First-principles data

formula; system; functional; remark; energy change on going from the flat-lying to the heaped or upright form [eV]
Re_4 cluster adsorbed on Pt(111); without surface reaction; RPBE; the same calculation in r2SCAN+rVV10 missed its lab check; 0.79
Fe_2 cluster on α-cristobalite SiO2(101) (2.4 OSiMe3/nm², 2.4 OH/nm²); without surface reaction; GGA-PBEsol; "the same calculation in r2SCAN+rVV10 missed its lab check; may include a change of the surface itself; an atom lies within the surface; rests on an intact structure that is metastable against reacting with the surface; the flat form isn't level"; 0.02
adsorbed tungsten cluster of 6 atoms on clean α-MoO3(010); without surface reaction; HSE06+D3(BJ)//r2SCAN+rVV10; "the same calculation in r2SCAN+rVV10 missed its lab check; may include a change of the surface itself; an atom lies within the surface; rests on an intact structure that is metastable against reacting with the surface; the program warned about an electronic state; the flat form may be barely stable, or a saddle; the flat form isn't level"; -2.98
4-atom Al cluster on the bare TiC(100) surface; without surface reaction; RPBE; the same calculation in r2SCAN+rVV10 missed its lab check; 1.31
4-atom antimony cluster on the bare (0001) face of β-Si3N4; without surface reaction; HSE06+D3(BJ)//r2SCAN+rVV10; "the same calculation in r2SCAN+rVV10 missed its lab check; the surface is metastable, as it has a lower form; the flat form isn't level"; -1.86
a 3-atom Mn cluster on a free monolayer of MoS2, with one top S in 16 missing; unreacted with the surface; rev-vdW-DF2; "the same calculation in r2SCAN+rVV10 missed its lab check; rests on an intact structure that is metastable against reacting with the surface; the flat form isn't level"; 0.33
5-atom Mg cluster on the bare ZrN(100) surface; without surface reaction; RPBE; "the same calculation in r2SCAN+rVV10 missed its lab check; a larger cell may hold a lower, longer shape; the program warned about an electronic state"; 0.51
a 3-atom Pt cluster on Rh(111); unreacted with the surface; r2SCAN+rVV10; "this method missed its lab check; the slab's magnetism may be an artefact"; 1.72
Mn_5 cluster adsorbed on Ti(0001); without surface reaction; RPBE; "the same calculation in r2SCAN+rVV10 missed its lab check; a larger cell may hold a lower, longer shape; the slab's magnetism may be an artefact; its magnetic state differs between methods"; 1.11
Sn3 cluster adsorbed on monolayer MoTe2; without surface reaction; r2SCAN+rVV10; this method missed its lab check; 0.34
5-atom Zn cluster on the bare InP(110) surface; without surface reaction; r2SCAN+rVV10; "this method missed its lab check; the flat form isn't level"; 0.41
a 2-atom Pt cluster on bare rutile TiO2(110); unreacted with the surface; r2SCAN+rVV10; "this method missed its lab check; the heaped form may be barely stable, or a saddle; depends on the slab's thickness"; 1.40